Computed values

a-SiO2 with a surface OH coverage of 4.1 per nm², reaction Mo(CO)6 → Mo(CO)5* + CO at a full inhibitor layer of bis(dimethylamino)dimethylsilane (bound by SiMe2(NMe2)2 + H* → SiC4H12N* + C2H7N; 2.1 per nm²), simulation cell cross-section 1.45 nm²
functional: r2SCAN+rVV10
remark: one patch of a glass that a learned potential made; the slab has a lower form
net Bader charge of the reacting O atom at the TS: -1.46 e
net Bader charge of the reacting Mo atom at the TS: 1.43 e
net Bader charge of the reacting C atom at the TS: 1.14 e

a-Al2O3 with a surface OH coverage of 7.2 per nm², reaction O-H* + MoCl5 → O-MoCl4* + HCl at a full inhibitor layer of 1,3-diisopropylimidazol-2-ylidene (bound by IiPr → IiPr*; 0.9 per nm²), simulation cell cross-section 1.11 nm²
functional: r2SCAN+rVV10
remark: one patch of a glass that a learned potential made; the slab has a lower form
net Bader charge of the reacting O atom at the TS: -0.97 e
net Bader charge of the reacting H atom at the TS: 0.52 e
net Bader charge of the reacting Mo atom at the TS: 2.21 e
net Bader charge of the reacting Cl atom at the TS: -0.56 e

a-HfO2 with a surface OH coverage of 6.7 per nm², reaction Hf(NMe2)4 → HfC8H24N4(H)* (in which the surface's O-H bond parts, with what it took from the surface in brackets; Hf(NMe2)4 = tetrakis(dimethylamido)hafnium) at a full inhibitor layer of ethanethiol (bound by EtSH + OH* → C2H5S* + H2O; 3.3 per nm²), simulation cell cross-section 1.19 nm²
functional: r2SCAN+rVV10
remark: an unconfirmed saddle; one patch of a glass that a learned potential made
net Bader charge of the reacting O atom at the TS: -1.33 e
net Bader charge of the reacting H atom at the TS: 0.59 e
net Bader charge of the reacting N atom at the TS: -1.20 e

a-TiO2 with a surface OH coverage of 4.1 per nm², reaction O-H* + MoCl5 → O-MoCl4* + HCl at a full inhibitor layer of trimethoxy(propyl)silane (bound by Si(nPr)(OMe)3 + H* → SiC5H13O2* + CH4O; 2.0 per nm²), less one molecule per cell,, simulation cell cross-section 1.46 nm²
functional: r2SCAN+rVV10
remark: one patch of a glass that a learned potential made
net Bader charge of the reacting O atom at the TS: -1.11 e
net Bader charge of the reacting H atom at the TS: 0.52 e
net Bader charge of the reacting Mo atom at the TS: 2.21 e
net Bader charge of the reacting Cl atom at the TS: -0.50 e

hydroxylated monoclinic ZrO2(-111) with 4.5 bridging OH nm⁻², reaction [C2H3O2]* + Ru(tmm)(CO)3 → [C2H3O2]Ru(tmm)(CO)2* + CO (Ru(tmm)(CO)3 = tricarbonyl(trimethylenemethane)ruthenium) at a full inhibitor layer of acetic acid (bound by AcOH + OH* → C2H3O2* + H2O; 4.5 per nm²), simulation cell cross-section 1.33 nm²
functional: r2SCAN+rVV10
net Bader charge of the reacting O atom at the TS: -1.25 e
net Bader charge of the reacting Ru atom at the TS: 0.88 e
net Bader charge of the reacting C atom at the TS: 1.18 e

Cu2O(100) with 5.6 bridging OH per nm² (a model of copper's native oxide), reaction O-H* + Ru(tmm)(CO)3 → O-Ru(CO)3(tmm·H)* (Ru(tmm)(CO)3 = tricarbonyl(trimethylenemethane)ruthenium) at a full inhibitor layer of acetic acid (bound by AcOH + OH* → C2H3O2* + H2O; 5.6 per nm²), less one molecule per cell,, 1.43 nm² cell
functional: r2SCAN+rVV10
remark: other bonds change too
net Bader charge of the reacting O atom at the TS: -1.04 e
net Bader charge of the reacting H atom at the TS: 0.42 e
net Bader charge of the reacting Ru atom at the TS: 0.91 e
net Bader charge of the reacting C atom at the TS: -0.29 e

clean Cu(111), reaction Si(nBu)(OH)3 → C4H11O3Si* + H* (by O-H scission; Si(nBu)(OH)3 = butyltrihydroxysilane), simulation cell cross-section 0.88 nm²
functional: r2SCAN+rVV10
remark: crowded by its periodic images
net Bader charge of the reacting O atom at the TS: -1.41 e
net Bader charge of the reacting H atom at the TS: 0.08 e

clean Ru(0001), reaction RuO4 → RuO3* + O* at a full inhibitor layer of ethanethiol (bound by EtSH → C2H5S* + ½ H2; 6.3 per nm²), simulation cell cross-section 1.57 nm²
functional: r2SCAN+rVV10
remark: the inhibitors move aside, over an unknown barrier
net Bader charge of the reacting O atom at the TS: -0.94 e

amorphous WO3 with 4.1 OH per nm² (a model of tungsten's native oxide), reaction Hf(NMe2)4 → HfC8H24N4(H2)* (in which the surface's O-H bond parts, with what it took from the surface in brackets; Hf(NMe2)4 = tetrakis(dimethylamido)hafnium) at a full inhibitor layer of (dimethylamino)trimethylsilane (bound by SiMe3(NMe2) + H* → SiC3H9* + C2H7N; 2.7 per nm²), less one molecule per cell,, 1.46 nm² cell
functional: r2SCAN+rVV10
remark: an unconfirmed saddle; one patch of a glass that a learned potential made
net Bader charge of the reacting O atom at the TS: -1.16 e

amorphous Ta2O5 with 4.7 OH per nm², reaction O-H* + HfCl4 → O-HfCl3* + HCl at a full inhibitor layer of (dimethylamino)trimethylsilane (bound by SiMe3(NMe2) + H* → SiC3H9* + C2H7N; 3.9 per nm²), less one molecule per cell,, 1.27 nm² cell
functional: r2SCAN+rVV10
remark: one patch of a glass that a learned potential made; the slab has a lower form
net Bader charge of the reacting O atom at the TS: -1.27 e
net Bader charge of the reacting H atom at the TS: 0.41 e
net Bader charge of the reacting Hf atom at the TS: 2.48 e
net Bader charge of the reacting Cl atom at the TS: -0.40 e

bare TiN(100), reaction [C4H9O3P]H* + MoOCl4 → [C4H9O3P]MoOCl3* + HCl at a full inhibitor layer of butylphosphonic acid (bound by BuPO3H2 → PC4H10O3* + ½ H2; 5.6 per nm²), less one molecule per cell,, 1.78 nm² cell
functional: r2SCAN+rVV10
net Bader charge of the reacting O atom at the TS: -1.46 e
net Bader charge of the reacting H atom at the TS: 0.60 e
net Bader charge of the reacting Mo atom at the TS: 1.82 e
net Bader charge of the reacting Cl atom at the TS: -0.67 e

amorphous Si3N4 with 4.3 NH2 and 4.3 NH per nm², reaction [C5H9O2]* + Ru(tmm)(CO)3 → [C5H9O2]Ru(tmm)(CO)2* + CO (Ru(tmm)(CO)3 = tricarbonyl(trimethylenemethane)ruthenium) at a full inhibitor layer of pivalic acid (bound by tBuCOOH + NH2* → C5H9O2* + NH3; 3.4 per nm²), less one molecule per cell,, 1.16 nm² cell
functional: r2SCAN+rVV10
remark: one patch of a glass that a learned potential made; the slab has a lower form
net Bader charge of the reacting O atom at the TS: -1.24 e
net Bader charge of the reacting Ru atom at the TS: 0.89 e
net Bader charge of the reacting C atom at the TS: 1.15 e

OH-terminated disordered RuO2 layer on Ru(0001) at 3.8 OH/nm², modelling native ruthenium oxide, reaction O-H* + Hf(NMe2)4 → O-Hf(NMe2)3* + HNMe2 (Hf(NMe2)4 = tetrakis(dimethylamido)hafnium) at a full inhibitor layer of aniline (bound by aniline + OH* → C6H6N* + H2O; 3.8 per nm²), less one molecule per cell,, simulation cell cross-section 1.57 nm²
functional: r2SCAN+rVV10
remark: its electronic state is in doubt; one patch of a glass that a learned potential made
net Bader charge of the reacting O atom at the TS: -1.18 e
net Bader charge of the reacting H atom at the TS: 0.55 e
net Bader charge of the reacting Hf atom at the TS: 2.51 e
net Bader charge of the reacting N atom at the TS: -1.24 e